First-principles data

Within LAK with a full core hole on r2SCAN geometries, an O atom (neighbours Ga at 1.84 Å (which has 3 O), Zn at 1.95 Å (5 O), Zn at 1.98 Å (5 O); 2.53 Å from the defect) at an O vacancy (charge 0; the missing O was bonded to 1 In, 1 Ga and 2 Zn; nearest metals Ga at 1.5 Å, Zn at 1.7 Å, In at 2.3 Å, Zn at 2.6 Å and Zn at 3.3 Å) in am-InGaZnO4 (1 eV broadening, energy scale calibrated to ZnO's measured peak) (remark: not checked against measurements; a learned potential made the glass) is found to have a X-ray absorption cross-section σ at O K-edge peak 1 of 5 of 0.87 Mb, an O K-edge XANES peak height (absolute cross section, 2nd of 5 peaks) of 0.87 Mb, a photoabsorption cross-section σ at the 3rd of 5 O K-edge peaks of 0.72 Mb, a maximum cross-section of the 4th of 5 peaks in the O K-edge absorption spectrum of 0.64 Mb and a maximum cross-section of the 5th of 5 peaks in the O K-edge absorption spectrum of 0.39 Mb.